{"formula": "β-RbSiH3 (1 1 0) surface", "case": "thickness t = 14.0 Å", "xc": "PBEsol+D3(BJ)", "remark": "doubtful: it includes the strain energy of another functional's geometry", "surface formation energy [J m-2]": 0.3}
{"formula": "Cs2In2As2O", "sg": "C2/m", "case": "(110) surface, 12.1 Å film", "xc": "hybrid DFT (HSE06)", "surface formation energy [J m-2]": 0.4}
{"formula": "tantalum molybdenum chromium nitride TaMo2CrN2", "sg": "P4mm, #99", "case": "tantalum-site niobium, 1 in every 4 substituted", "xc": "PBEsol+DMFT", "largest local d moment surviving at long times in the paramagnet [Bohr magnetons]": 1.972, "maximum instantaneous local moment of a d shell [Bohr magnetons]": 2.587}
{"formula": "La8Pt5AuPb2 intermetallic", "sg": "Fmm2, #42", "xc": "hybrid DFT (HSE06)", "remark": "doubtful: it includes the strain energy of another functional's geometry", "energy relative to the composition-weighted average of La4Au3Pb and La4Pt3Pb in their Pmm2 forms [meV/atom]": 8.033}
{"formula": "SrCaGe", "sg": "F-43m", "case": "(110) surface, 13.0 Å film", "xc": "HSEsol", "electron affinity (EA) [eV]": 2.9}
{"formula": "MgSc2Zn", "sg": "P4mm", "xc": "DFT (r2SCAN)", "mean atomic volume [Å³/atom]": 21}
{"formula": "zinc indium selenide ZnIn2Se4", "sg": "P-42m, #111", "case": "neutral zinc monovacancy, 28-atom simulation cell, with respect to the elemental phases", "xc": "r2SCAN+D3(BJ)-ATM", "defect formation energy [eV]": 3.4}
{"formula": "W3ReSe4Te4", "sg": "Imm2, #44", "xc": "r2SCAN+D3(BJ)", "bulk modulus B0 [GPa]": 43}
{"formula": "Sc6CuTeSe", "sg": "P-6, #174", "xc": "hybrid DFT (HSE06)", "ΔHf [eV atom⁻¹]": -0.7}
{"formula": "Li2YO6I", "sg": "R-3, #148", "xc": "DFT (PBEsol)", "mean atomic volume [Å³/atom]": 12}
{"formula": "PtPdCuSn intermetallic", "sg": "I-4m2, #119", "case": "platinum-site cobalt, 1 in every 8 substituted", "xc": "DFT (r2SCAN)", "unit-cell parameter a [Å]": 4.056, "c [Å]": 7.415, "average distance from the dopant site to its 12 nearest neighbors [Å]": 2.739, "change in cell volume per atom [%]": -1.111}
{"formula": "Gd2SCl4", "sg": "C2/c, #15", "xc": "hybrid DFT (HSE06)", "calculated bandgap [eV]": 4.5}
{"formula": "CaRh2GeP (1 0 0) surface", "sg": "I4mm, #107", "case": "thickness t = 6.0 Å", "xc": "rVV10", "electron work function [eV]": 4.2}
{"formula": "copper gallium tin oxide CuGaSn2O6", "sg": "R3, #146", "case": "neutral copper-on-gallium antisite, 40-atom simulation cell, with respect to the elemental phases", "xc": "DFT (PBEsol)", "remark": "doubtful: a missing or small moment may come from starting with too little spin, or none", "defect formation energy [eV]": 3.1}
{"formula": "CaFe2SiP", "sg": "I4mm", "case": "(100) surface, 7.7 Å film", "xc": "WC", "remark": "doubtful: it includes the strain energy of another functional's geometry", "surface formation energy [J m-2]": 2.1}
{"formula": "monoclinic V6C5", "sg": "C2/m", "case": "neutral C vacancy (site 2 of 3), 33-atom cell, V-rich", "xc": "DFT (PBEsol)", "defect formation energy [eV]": 0.1}
{"formula": "Mg5Y6Bi", "sg": "Immm", "case": "neutral Y vacancy (next to 1 Bi, 7 Mg and 6 Y), 24-atom cell, from the pure elements", "xc": "DFT (r2SCAN)", "defect formation energy [eV]": 1.6}
{"formula": "orthorhombic BiVO4", "xc": "DFT (r2SCAN)", "ΔHf [eV atom⁻¹]": -2.1}
{"formula": "vanadium platinum sulfide VPtS4", "sg": "C2/m, #12", "case": "isolated sheet, layer count 2", "xc": "DFT (LDA)", "N(E) within ~0.2 eV of EF [states/eV per atom]": 0.436, "spin polarization near EF [%]": 12.55, "largest atomic spin magnetic moment [Bohr magnetons]": 0.714}
{"formula": "cesium tin sulfide CsSnS3", "case": "slab model of the (110) surface, ~7 Å thick, outermost S replaced by Te", "xc": "WC", "electron affinity (EA) [eV]": 3.4}
{"formula": "Hf2CoNi6 intermetallic", "sg": "C2/m, #12", "case": "(0 0 1)-oriented surface, thickness t = 5.9 Å", "xc": "r2SCAN+rVV10", "remark": "doubtful: it includes the strain energy of another functional's geometry", "surface formation energy [J m-2]": 2.7}
{"formula": "HfZrSn2S8", "sg": "I-4m2", "xc": "DFT (LDA)", "hole effective mass (harmonic mean over directions) [m₀]": 1.478}
{"formula": "lanthanum palladium germanide LaPd5Ge2", "sg": "C2/m, #12", "xc": "r2SCAN+rVV10", "N(E) within ~0.4 eV of EF [states/eV per atom]": 0.465}
{"formula": "InGa4P4As", "sg": "R3m", "case": "(11-20) surface, 5.9 Å film", "xc": "hybrid DFT (HSE06)", "electron affinity (EA) [eV]": 4.6}
{"formula": "barium palladium oxide Ba3PdO4", "sg": "I4/mmm, #139", "xc": "MACE-MPA-0 (machine-learned potential)", "mean atomic volume [Å³/atom]": 19}
{"formula": "cobalt nickel platinum boride Co2NiPtB4", "sg": "Cm, #8", "xc": "HSEsol+SOC", "remark": "doubtful: the cell and its end members may not have kept one structure", "energy relative to the composition-weighted average of CoNiB2 and CoPtB2 in their C2/m forms [meV/atom]": 11.43}
{"formula": "V5RuGa2", "sg": "P-4m2", "case": "neutral Ga-on-V antisite (site 1 of 2), 32-atom cell", "xc": "r2SCAN+D3(BJ)-ATM", "N(E) within ~0.4 eV of EF [states/eV per atom]": 0.796}
{"formula": "Pd5Au2Cu intermetallic", "sg": "Pbam, #55", "case": "neutral palladium-on-copper antisite, 32-atom simulation cell, with respect to the elemental phases", "xc": "r2SCAN+SOC", "remark": "doubtful: it includes the strain energy of another functional's geometry", "defect formation energy [eV]": 0.2}
{"formula": "lanthanum yttrium oxide LaYO4", "sg": "Cm, #8", "case": "(0 1 0)-oriented surface, thickness t = 7.9 Å", "xc": "DFT (PBEsol)", "electron affinity (EA) [eV]": 1.2}
{"formula": "SrCrNiP2", "sg": "I-4m2", "case": "neutral C interstitial, 25-atom cell, from the pure elements", "xc": "DFT (r2SCAN)", "defect formation energy [eV]": 1.1}
{"formula": "Au3Cu", "sg": "Pm-3m", "case": "Ga substituting for Cu, 25% Ga", "xc": "OFR2", "N(E) within ~0.4 eV of EF [states/eV per atom]": 0.319}
{"formula": "HfZrV4", "sg": "F-43m", "case": "neutral Zr-on-V antisite, 24-atom cell", "xc": "hybrid DFT (HSE06)", "N(E) within ~0.4 eV of EF [states/eV per atom]": 1.376}